DFT results

Q: What does r2SCAN+rVV10 give for the reaction [C4H7O2]* + Ru(tmm)(CO)3 → [C4H7O2]Ru(tmm)(CO)2* + CO (Ru(tmm)(CO)3 = tricarbonyl(trimethylenemethane)ruthenium) at a full inhibitor layer of butanoic acid (bound by nPrCOOH → C4H7O2* + ½ H2; 6.1 per nm²), less one molecule per cell, on bare Cu(111) surface (surface cell area 1.48 nm²) (remark: an unconfirmed saddle)?
A: The reacting Ru-O distance at the transition state is 2.79 Å and the reacting Ru-C distance at the transition state is 2.74 Å.

Q: What does r2SCAN+rVV10 give for the reaction RuO4 → RuO3* + O* at a full inhibitor layer of (dimethylamino)dimethyl(octyl)silane (bound by SiMe2(nOct)(NMe2) → SiC12H28N* + ½ H2; 1.9 per nm²) on bare Ru(0001) (1.57 nm² cell) (remark: an unconfirmed saddle)?
A: The shorter reacting Ru–O bond distance at the saddle point is 2.01 Å and the longer of the two Ru-O distances involved in the reaction at the transition state is 2.36 Å.